r²SCAN predicts that GaMgScY (space group F$\bar{4}$3m) has an average Bader volume of Y of 19.0 Å³, an average Bader volume of Sc of 15.1 Å³, an average Bader volume of Mg of 16.9 Å³ and an average Bader volume of Ga of 38.1 Å³.
r²SCAN gives MoV$_2$Zr (space group Immm) an average Bader volume of Zr of 15.4 Å³, an average Bader volume of V of 14.8 Å³ and an average Bader volume of Mo of 21.8 Å³.
r²SCAN gives Sr3MgRh2O9 (space group P-3m1) an average Bader volume of Sr of 15.8 Å³, an average Bader volume of Mg of 4.3 Å³, an average Bader volume of Rh of 9.7 Å³ and an average Bader volume of O of 12.3 Å³.
r²SCAN+rVV10 gives Sb$_2$O$_2$S (space group P2$_1$/m) an average Bader volume of Sb of 23.4 Å³, an average Bader volume of O of 14.6 Å³ and an average Bader volume of S of 29.4 Å³.
r²SCAN gives Cu$_7$P$_{12}$S$_9$Cl$_7$ (space group P6$_3$mc) an average Bader volume of Cu of 14.1 Å³, an average Bader volume of P of 17.2 Å³, an average Bader volume of S of 27.3 Å³ and an average Bader volume of Cl of 27.9 Å³.
r²SCAN gives Lu3Cu4Si4 (space group Immm) an average Bader volume of Lu of 14.0 Å³, an average Bader volume of Cu of 13.9 Å³ and an average Bader volume of Si of 19.1 Å³.
r²SCAN predicts that InMgBa (space group P4/nmm) has an average Bader volume of Ba of 34.4 Å³, an average Bader volume of Mg of 11.2 Å³ and an average Bader volume of In of 57.9 Å³.
r²SCAN predicts that Al$_3$V$_2$Ti$_3$ (space group Immm) has an average Bader volume of Ti of 12.8 Å³, an average Bader volume of V of 14.8 Å³ and an average Bader volume of Al of 18.9 Å³.